Simulation summary

coincidence interface of Al-terminated θ-CuAl2(001) with two sheets of graphene, 3:20 coincidence cell, 15° rotation, graphene strained 3.5% and -0.4%; r²SCAN+rVV10 (remark: an idealized interface; the partner is strained, as a thick film wouldn't be; a lower structure may exist); shortest Al–C interatomic distance across the interface: 3.50 Å; shortest Cu–C interatomic distance across the interface: 4.48 Å